r²SCAN+rVV10 gives the reaction Ta-N + H2S → Ta-SH + H-N of one molecule with one Ta-N bond in vitreous Ta₃N₅ (at one 2.09 Å bond picked as typical, with the attacked Ta bonded to 5 N, and the leaving N to 4 Ta at angles of 97°, 99° and 148° to the bond, with the molecule beside it, before it reacts) (remark: a learned potential made the glass; other bonds change too) a Ta···N separation of the attacked centre and the leaving atom of 2.14 Å, a d(Ta–S) between the attacked atom and the S from the molecule of 2.94 Å, a distance between the attacking molecule's sulfur and the transferring hydrogen of 1.37 Å and a distance of the transferred hydrogen atom from the leaving nitrogen atom of 2.25 Å.